First-principles data

1. yuanjiangite (AuSn), Zn_{Au} defect, 1 in 16: PBEsol substitutional energy 0.33 eV
2. A15 Nb3Bi, Cd_{Bi} defect, 1 in 8: PBEsol substitutional energy 1.17 eV
3. ordered Ga0.5Al1.5BP3 (C2, No. 5), Te_{P} defect (next to 2 Al and 2 B), 1 in 18: PBEsol (remark: doubtful) substitutional energy 1.44 eV
4. In2AlBSb4 (Pmm2), Si substituting for B, 1 in 4: PBEsol substitutional energy -1.10 eV